Simulation summary

compound & symmetry & functional & result \\
\hline
Zn$_5$BeSSe$_5$ & Pm, #6 & PBEsol & hole mass (harmonic mean over directions) 0.283 m_e; shear modulus (Hill average) 32.06 GPa; Young's modulus (Hill average) 83.24 GPa; Poisson's ratio (Hill average) 0.298; longitudinal speed of sound in a polycrystal 4.696 km/s \\
Ba2CaPbTe4 & P2/m & MVS & hole mass (harmonic mean over directions) 0.804 m_e \\